* tetragonal Al$_{2}$Rh$_{2}$V (P4mm): r2SCAN density 7.75 g/cm³, energy above competing phases 7 meV/atom, cohesive energy 5.48 eV/atom, states at Fermi level 0.27 per eV per atom
* BiTeI (P3m1): r2SCAN+D3 density 6.64 g/cm³, energy above competing phases -32 meV/atom; vs experimental value: density = 6.91 g/cm³
* tetragonal potassium metagallate (I$\bar{4}$2d): r2SCAN density 3.89 g/cm³, energy above competing phases -127 meV/atom, cohesive energy 4.39 eV/atom; vs experimental value: KGaO2 (Pbca): density = 3.78 g/cm³
* rhombohedral Mn$_{6}$La$_{2}$O$_{9}$ (R$\bar{3}$): r2SCAN+U density 5.55 g/cm³, energy above competing phases 150 meV/atom
* triclinic N$_{2}$Se$_{2}$S$_{4}$O$_{4}$ (P1): r2SCAN+D4 density 2.87 g/cm³, energy above competing phases 297 meV/atom
* orthorhombic FeReP (Pnma): r2SCAN density 13.01 g/cm³, energy above competing phases 51 meV/atom, cohesive energy 5.46 eV/atom, states at Fermi level 0.26 per eV per atom
* triclinic Ti$_{5}$Ca$_{5}$Ge$_{2}$F$_{38}$ (P$\bar{1}$): r2SCAN+U density 2.80 g/cm³, energy above competing phases -3 meV/atom
* CaNi3 (R-3m): r2SCAN+rVV10 density 6.41 g/cm³, energy above competing phases -7 meV/atom, cohesive energy 4.34 eV/atom, states at Fermi level 0.67 per eV per atom
* trigonal Os$_{2}$PbO$_{6}$ (P$\bar{3}$1m): r2SCAN density 9.03 g/cm³, energy above competing phases 22 meV/atom, cohesive energy 5.18 eV/atom
* orthorhombic PdLi$_{4}$O$_{3}$ (Pmmm): r2SCAN density 4.05 g/cm³, energy above competing phases 68 meV/atom, cohesive energy 3.98 eV/atom
* monoclinic V$_{2}$TaSi (Cm): r2SCAN density 9.12 g/cm³, cohesive energy 5.90 eV/atom, states at Fermi level 0.76 per eV per atom
* trigonal Ti$_{2}$NaSe$_{2}$S (P$\bar{3}$m1): r2SCAN density 4.51 g/cm³, cohesive energy 4.51 eV/atom, states at Fermi level 0.22 per eV per atom
* BaFe(SO4)2 (P-1): r2SCAN+U density 3.90 g/cm³
* cubic Hf$_{3}$Al$_{3}$Li$_{4}$O$_{12}$Cl (P$\bar{4}$3n): r2SCAN density 4.03 g/cm³, energy above competing phases 219 meV/atom, cohesive energy 6.11 eV/atom
* trigonal IrTh$_{2}$Cl$_{2}$ (P$\bar{3}$m1): HSE06+D3 density 8.97 g/cm³
* cubic ReCoLa$_{2}$O$_{6}$ (Fm$\bar{3}$m): r2SCAN density 8.29 g/cm³, energy above competing phases 212 meV/atom, cohesive energy 6.20 eV/atom
* KSnSb (P63mc): PBE density 4.09 g/cm³, energy above competing phases -41 meV/atom, cohesive energy 2.59 eV/atom
* orthorhombic Np$_{2}$KSe$_{6}$ (Immm): r2SCAN density 6.35 g/cm³, energy above competing phases -37 meV/atom, cohesive energy 4.19 eV/atom, states at Fermi level 0.39 per eV per atom
* Co2(PO4)F (I41/amd): r2SCAN+rVV10 density 4.30 g/cm³, cohesive energy 5.22 eV/atom
* cubic Ga$_{6}$RuY$_{2}$ (Fm$\bar{3}$m): PBE density 6.83 g/cm³, energy above competing phases 26 meV/atom, cohesive energy 3.98 eV/atom, states at Fermi level 0.55 per eV per atom
* cubic NiNa$_{2}$Cl$_{6}$ (Fm$\bar{3}$m): r2SCAN+rVV10 density 2.68 g/cm³, energy above competing phases 99 meV/atom, cohesive energy 2.95 eV/atom
* tetragonal spinel FeMn$_{2}$O$_{4}$: r2SCAN density 5.08 g/cm³, energy above competing phases -2 meV/atom, cohesive energy 5.15 eV/atom, states at Fermi level 0.46 per eV per atom
* monoclinic Al$_{2}$Mg$_{2}$Se$_{5}$ (C2): r2SCAN+rVV10 density 3.64 g/cm³, energy above competing phases 27 meV/atom, cohesive energy 3.93 eV/atom
* monoclinic Mn$_{2}$O$_{7}$Se$_{2}$ (Cm): r2SCAN+U+rVV10 density 4.35 g/cm³